compound & symmetry & system & theory & remark & result \\
\hline
calcium thioaluminate (CaAl$_{2}$S$_{4}$) & Fddd & - & r2SCAN meta-GGA & without LO-TO splitting & highest optical phonon frequency at Γ 529 cm-1 \\
europium(II) chloride (EuCl$_{2}$) & Pnma & - & r²SCAN+rVV10 & - & RMS atomic displacement (Eu, a axis, 298 K) 0.120 Å; u$_{rms}$(Eu) along b at 298 K 0.119 Å; rms vibrational amplitude of europium in the c direction at 298 K 0.121 Å; RMS atomic displacement (Cl, a axis, 298 K) 0.121 Å; u$_{rms}$(Cl) along b at 298 K 0.128 Å; rms vibrational amplitude of chlorine in the c direction at 298 K 0.122 Å \\
antiperovskite Sc$_{3}$InC & Pm$\bar{3}$m & - & r²SCAN with spin–orbit coupling & The undoped crystal's own electrons and holes change the coefficient by 10 μV/K or more up to 10²⁰ per cm³ at 300 K, up to 10²⁰ at 600 K and up to 10²¹ at 900 K, and the second set's often at heavier doping and lower temperature too. Those values, of which some even have their sign reversed, hang on the overlap, and on giving electrons and holes the same relaxation time. r2SCAN can close a real gap. HSE06 gives these bands no gap & n$_{i}$(300 K) 9.1e+19 cm⁻³; n$_{i}$(600 K) 1.6e+20 cm⁻³; n$_{i}$(900 K) 2.7e+20 cm⁻³ \\
ZnInON & Pmc2$_{1}$ & temperature: 600 K & r2SCAN meta-GGA & - & 50% quantile of the κ$_{L}$-weighted phonon frequency distribution 62 cm-1; 90% quantile of the κ$_{L}$-weighted phonon frequency distribution 140 cm-1 \\